With PBEsol ΔSCF on r2SCAN geometries, we obtain for the Li–vacancy complex (Li_Zn–V_O) in InGaZnO4 (P2/m) (Ga and Zn ordered in rows, charge +1, on the O site with 1 Zn at 1.98 Å and 3 In at 2.15 to 2.17 Å, atom: O with 1 Ga at 1.89 Å, 1 Li at 1.91 Å, 1 Zn at 1.99 Å and 1 In at 2.37 Å, 1.9 Å from the defect) (remark: such values missed their lab check) an O 1s core-level shift relative to the same site in the perfect crystal of -0.25 eV and a ΔEB(O 1s) relative to the perfect-crystal O site average of -0.15 eV.
Calculations on an O atom (bonded to 2 Si at 1.63 to 1.65 Å with an angle of 124°; 0.3 Å into the amorphous SiO2 from the interface) in a stack of SiO2-covered 4H-SiC(1-100) with HSE06 ΔSCF (remark: atoms' shifts narrowly missed their lab check; one small model of the interface) yield an O 1s XPS peak shift towards higher binding energy from the average position inside the amorphous SiO2 of -0.64 eV.
Calculations on an O atom (neighbours Zn at 1.91 Å (which has 4 O), Zn at 2.00 Å (4 O), In at 2.11 Å (6 O); 2.09 Å from the defect) at an O vacancy holding one H (charge +1; as H on metal; the missing O was bonded to 1 In and 3 Zn; nearest metals Zn at 1.7 Å, In at 2.2 Å, Zn at 2.4 Å, Zn at 2.5 Å and In at 3.3 Å) in In-Zn-O in the amorphous phase (In:Zn at. ratio 1:1) with LAK ΔSCF on r2SCAN geometries (remark: not checked against measurements; a learned potential made the glass; without the cell's charged background, about 0.2 eV higher per unit of positive charge) yield a ΔBE(O 1s) relative to the O mean in the defect-free film of -0.46 eV.
Calculations on a hydroxyl's O at interstitial H (charge -1; with two electrons trapped on metals) in a-In–Ga–Zn–O with cation ratio In:Ga:Zn = 4:1:1 with r2SCAN ΔSCF (remark: a learned potential made the glass; without the cell's charged background, about 0.2 eV higher per unit of positive charge; some sites may ionize in a larger cell; some sites aren't minima in HSE06; some sites include a lasting rearrangement of the glass; most sites are probably less stable than at charge +1) yield a mean O 1s binding-energy shift of the 3 sites coordinated by 1 In and 1 Ga, referenced to the mean for O in the defect-free film of 1.46 eV.